Calculated properties

## gas-phase oxidative-addition pathway from Rh(CH2CHCH2)(CO)2 + SiH2Cl2 to Rh(CH2CHCH2)(SiH2Cl)Cl(CO)2
PW6B95-D3(BJ)//ωB97X-D3(BJ) results
remark: the same calculation in ωB97M-V missed its lab check on transition metals' reaction enthalpies; a species has a lower, rearranged form
ΔrH(298 K): 24.8 kJ mol⁻¹

## gas-phase reaction BiH2(iBu) → BiH3 + Me2C=CH2
CCSD(T)//PBE0-D3(BJ) results
remark: not checked against measurements
ΔH_rxn at 298 K: 81.8 kJ mol⁻¹

## gas-phase reaction AlH3(NMe3) + HF → AlH2F(NMe3) + H2
ωB97M-V//PBE0-D3(BJ) results
ΔH_rxn at 298 K: -181.9 kJ mol⁻¹
Gibbs energy change on reaction at 298 K and 1 bar: -177 kJ mol⁻¹
Gibbs energy change on reaction at 500 K and 1 bar: -174 kJ mol⁻¹
Gibbs energy change on reaction at 700 K and 1 bar: -171 kJ mol⁻¹

## gas-phase reaction Sn(OMe)4 + NH3 → Sn(NH2)(OMe)3 + MeOH
ωB97M(2)//PBE0-D3(BJ) results
remark: not checked against measurements
ΔH_rxn at 298 K: 16.3 kJ mol⁻¹

## gas-phase reaction Rh(Me-amd)(CO)2 + NH3 → RhH(Me-amd)(NH2)(CO)2, Me-amd: N,N'-dimethylacetamidinate
PW6B95-D3(BJ)//ωB97X-D3(BJ) results
remark: the same calculation in ωB97M-V missed its lab check on transition metals' reaction enthalpies; a species has a lower, rearranged form
ΔrH(298 K): 118.3 kJ mol⁻¹

## gas-phase protolysis Ir(MeCp)(chd) + CH3OH → Ir(CH3O)(chd) + MeCpH, MeCpH: 1-methylcyclopentadiene, chd: 1,3-cyclohexadiene
ωB97M-V//ωB97X-D3(BJ) results
remark: this method missed its lab check on transition metals' reaction enthalpies
ΔrH(298 K): 179.7 kJ mol⁻¹
Gibbs free energy change for the reaction at 100 °C and 1 bar: 168.6 kJ mol⁻¹
Gibbs free energy change for the reaction at 200 °C and 1 bar: 166.1 kJ mol⁻¹
Gibbs free energy change for the reaction at 300 °C and 1 bar: 163.7 kJ mol⁻¹
Gibbs free energy change for the reaction at 400 °C and 1 bar: 161.4 kJ mol⁻¹

## gas-phase addition pathway from WO2Cl2 + BH3 to WH(O)(BH2O)Cl2
r²SCAN-D4//ωB97X-D3(BJ) results
remark: not checked against measurements
ΔrH(298 K): -97.0 kJ mol⁻¹

## the gas-phase oxidative addition IrCl(CO)2 + SiH4 → IrH(SiH3)Cl(CO)2
CCSD(T)//ωB97X-D3(BJ) results
remark: the same calculation in ωB97M-V missed its lab check on transition metals' reaction enthalpies
ΔrH(298 K): -110.3 kJ mol⁻¹

## the gas-phase protolysis CoCl2 + N2H4 → Co(NH2NH)Cl + HCl
PW6B95-D3(BJ)//ωB97X-D3(BJ) results
remark: the same calculation in ωB97M-V missed its lab check on transition metals' reaction enthalpies
ΔrH(298 K): 67.2 kJ mol⁻¹

## gas-phase reaction Si(OtBu)4 + NH3 → Si(NH2)(OtBu)3 + tBuOH
PBE0-D3(BJ) results
remark: not checked against measurements
ΔH_rxn at 298 K: 54.7 kJ mol⁻¹
ΔrS(298 K, 1 bar): 55 J/(mol K)

## exchange reaction Zn(C2H5)2(g) + Al(CH3)3(g) → Zn(C2H5)(CH3)(g) + Al(C2H5)(CH3)2(g)
CCSD(T)//ωB97X-D3(BJ) results
remark: not checked against measurements
ΔrH(298 K): -0.9 kJ mol⁻¹

## gas-phase reaction MoHI2 → MoI + HI
ωB97M(2)//PBE0-D3(BJ) results
remark: not checked against measurements
ΔH_rxn at 298 K: 195.9 kJ mol⁻¹

## the gas-phase ligand exchange RuCl2(CO)3 + Si2H6 → RuHCl(CO)3 + SiH3SiH2Cl
PBE0-D3(BJ)//ωB97X-D3(BJ) results
remark: not checked against measurements
ΔrH(298 K): -68.5 kJ mol⁻¹

## gas-phase reaction Hf(CH3)2Cp2 + cyclo[NHSiH2NHSiH2] → Hf(cyclo[NSiH2NHSiH2])(CH3)Cp2 + CH4, second reactant: a molecular model of a silazane ring of two Si; surface modeled: silicon nitride
PBE0-D3(BJ)//ωB97X-D3(BJ) results
remark: not checked against measurements; a structure keeps a stray imaginary mode
ΔrH(298 K): -139.4 kJ mol⁻¹

## gas-phase reaction Ni(CH2CHCH2)Cp → Ni(CH2CHCH2) + Cp
ωB97M(2)//PBE0-D3(BJ) results
remark: not checked against measurements; far from the other functionals
ΔrH(298 K): 485.5 kJ mol⁻¹

## gas-phase reaction MoO2(iPr-amd)2 + H2 → MoO2H(iPr-amd) + HiPr-amd, iPr-amd: N,N'-diisopropylacetamidinato
PBE0-D3(BJ) results
remark: not checked against measurements
ΔH_rxn at 298 K: 61.1 kJ mol⁻¹
ΔrS(298 K, 1 bar): 113 J/(mol K)

## the gas-phase reaction C6H6 → cyclo[CCCHCHCHCH] + H2
rev-vdW-DF2//PBE0-D3(BJ) results
remark: not checked against measurements
ΔrH(298 K): 364.7 kJ mol⁻¹

## gas-phase reaction HfCl3(NHiPr) → HfCl3(NH2) + propene
PBE0-D3(BJ) results
remark: not checked against measurements
ΔH_rxn at 298 K: 85.8 kJ mol⁻¹
ΔrS(298 K, 1 bar): 194 J/(mol K)

## gas-phase reaction Al(CH3CH(CH2)CH3)I2 → AlI2 + CH3CH(CH2)CH3
PBE0-D3(BJ) results
remark: not checked against measurements
ΔrH(298 K): 303.6 kJ mol⁻¹
entropy change of the reaction at 298 K and 1 bar: 185 J/(mol K)

## insertion Al(CH3)3(g) + SiH2(g) → Al(SiH2CH3)(CH3)2(g)
CCSD(T)//ωB97X-D3(BJ) results
ΔrH(298 K): -216.0 kJ mol⁻¹

## gas-phase reaction Ru(CH2CHCHCH2)(CO)3 → Ru(CH2CHCHCH2)(CO)2 + CO
PBE0-D3(BJ) results
remark: the same calculation in ωB97M-V missed its lab check
ΔrH(298 K): 178.7 kJ mol⁻¹
entropy change of the reaction at 298 K and 1 bar: 163 J/(mol K)

## exchange reaction SiHCl3(g) + SiH2I2(g) → SiCl3I(g) + SiH3I(g)
ωB97M-V//ωB97X-D3(BJ) results
remark: not checked against measurements
ΔrH(298 K): 7.6 kJ mol⁻¹
Gibbs free energy change for the reaction at 100 °C and 1 bar: 9.8 kJ mol⁻¹
Gibbs free energy change for the reaction at 200 °C and 1 bar: 10.3 kJ mol⁻¹
Gibbs free energy change for the reaction at 300 °C and 1 bar: 10.8 kJ mol⁻¹
Gibbs free energy change for the reaction at 400 °C and 1 bar: 11.3 kJ mol⁻¹

## the gas-phase reaction RhCl(PF3)2 → Rh(PF3)2 + Cl
optB88-vdW//PBE0-D3(BJ) results
remark: not checked against measurements
ΔrH(298 K): 360.3 kJ mol⁻¹

## the gas-phase ligand exchange ZrCl4 + Zn(C2H5)2 → Zr(C2H5)Cl3 + Zn(C2H5)Cl
CCSD(T)//ωB97X-D3(BJ) results
remark: not checked against measurements
ΔrH(298 K): 22.8 kJ mol⁻¹

## gas-phase reaction Mo(OEt)6 → MoH(OEt)5 + MeCHO
r²SCAN-D4//PBE0-D3(BJ) results
remark: not checked against measurements
ΔH_rxn at 298 K: 162.8 kJ mol⁻¹

## gas-phase reaction Ru(EtCp)(dmpd) + H2 → Ru(dmpd)H + EtCpH, dmpd: 2,4-dimethylpentadienyl
CCSD(T)//PBE0-D3(BJ) results
remark: not checked against measurements
ΔH_rxn at 298 K: 315.7 kJ mol⁻¹

## gas-phase reaction CH3CH(CH3)NCCHNC(CH3)CH3 → CH3C(CH3)NCHCN + CH3CHCH3
ωB97M(2)//PBE0-D3(BJ) results
remark: not checked against measurements
ΔrH(298 K): 190.0 kJ mol⁻¹

## insertion GaF3(g) + SiH2(g) → Ga(SiH2F)F2(g)
r²SCAN-D4//ωB97X-D3(BJ) results
ΔrH(298 K): -329.6 kJ mol⁻¹

## gas-phase reaction Al(CH3)2Cl → Al(CH3)2 + Cl
rev-vdW-DF2//PBE0-D3(BJ) results
remark: not checked against measurements
ΔrH(298 K): 495.2 kJ mol⁻¹

## gas-phase reaction Pd(dmap)2 + H2O → Pd(OH)(dmap) + Hdmap, dmap: 1-dimethylamino-2-propoxo
ωB97M(2)//PBE0-D3(BJ) results
remark: not checked against measurements
ΔH_rxn at 298 K: 186.7 kJ mol⁻¹

## gas-phase reaction CF2CCHC(CF2)OH → CF2CCC(CF2)OH + H
RPBE//PBE0-D3(BJ) results
remark: not checked against measurements
ΔrH(298 K): 343.3 kJ mol⁻¹

## exchange reaction PtCl2(CO)2(g) + Al(CH3)3(g) → Pt(CH3)Cl(CO)2(g) + Al(CH3)2Cl(g)
PW6B95-D3(BJ)//ωB97X-D3(BJ) results
remark: not checked against measurements
ΔrH(298 K): -107.1 kJ mol⁻¹